{"compound": "fluorosilicate glass (SiOF) with 7% F (modelled as Si36F8O68)", "system": "reaction Si-F + H2 → Si-H + HF of one molecule with one Si-F bond, lowest found in a search over such bonds", "method": "r²SCAN on r²SCAN+rVV10 geometries", "remark": "the same calculation in r2SCAN+rVV10 missed its lab check on reaction energies; the glass is a bond-switching model", "ΔE_r (free gas + empty glass → reacted glass + free gaseous byproduct, < 0 if favorable) [eV]": 1.38}
{"compound": "reaction Mo(C6H6)(CO)3* → Mo(cyclo[CCHCHCHCHCH])(CO)3* + H* on Mo(110) precovered with 11.4 O per nm²", "system": "1.75 nm² surface supercell", "method": "r²SCAN+rVV10//rev-vdW-DF2", "remark": "this method puts whole depositions too far uphill; the layer rearranges into a higher form than its reference, and a lower one may exist; the layer has a lower arrangement that the search missed", "ΔE_rxn (species adsorbed separately) [eV]": 0.88}
{"compound": "clean TiN(100)", "system": "reaction Hthd → thd* + H* (by O-H scission, with the H going to the surface's N; Hthd = 2,2,6,6-tetramethyl-3,5-heptanedione (enol)), 1.78 nm² surface unit cell", "method": "RPBE//r²SCAN+rVV10", "remark": "not checked against measurements", "reaction energy to the adsorbed products, relative to the separated reactants [eV]": -0.04}
{"compound": "cyclo[CCH2CH2CH(O)CHCH2CH2CH](ads) + O(ads) → cyclo[CCH(O)CH2CH2CCHCH2CH2](ads) + OH(ads) on Ru(0001)", "method": "r²SCAN+rVV10//rev-vdW-DF2", "remark": "not checked against measurements", "ΔE_rxn (species adsorbed separately) [eV]": 0.65}
{"compound": "Ir(111) with 3.9×10¹⁴ F/cm² on its terrace", "system": "etch step *IrF3 + *F → IrF4(g) (the Ir is an adatom, and takes F from the terrace), surface unit cell of 1.02 nm²", "method": "RPBE//r²SCAN+rVV10", "remark": "not checked against measurements", "E_rxn to the adsorbed product state [eV]": 0.63, "E_rxn to the adsorbed product (lowest-energy configuration found) [eV]": 0.52}
{"compound": "methylated amorphous SiO2 (a model of SiOCH), with 2.8 Si-CH3 and 1.4 OH per nm²", "system": "reaction RuCpEt(CO)2 → Ru(C5H5)Et(CO)* + CO (RuCpEt(CO)2 = dicarbonyl(cyclopentadienyl)(ethyl)ruthenium) at a full inhibitor layer of (dimethylamino)trimethylsilane (bound by SiMe3(NMe2) + H* → SiC3H9* + C2H7N; 0.7 per nm²), 1.45 nm² cell", "method": "rev-vdW-DF2//r²SCAN+rVV10", "remark": "not checked against measurements; one patch of a glass that a learned potential made; the separated products may be too high; the slab may have a lower form", "reaction energy from the separated reactants to the separated products [eV]": 1.82}
{"compound": "dissociation of adsorbed SiCl2I2 into adsorbed SiClI2 and adsorbed Cl on the Si-terminated (021) surface of C49-TiSi2 (indexed with a < c < b)", "method": "r²SCAN+rVV10//rev-vdW-DF2", "remark": "not checked against measurements; the surface itself rearranges; an adsorbate has partly split", "ΔE_rxn (species adsorbed separately) [eV]": -1.60}
{"compound": "surface decomposition of MoO2I* to MoO2* + I* on the Si termination of tetragonal-phase MoSi2(112)", "method": "RPBE//rev-vdW-DF2", "remark": "this method puts whole depositions too far uphill; the surface itself rearranges", "ΔE_rxn (species adsorbed separately) [eV]": -0.26}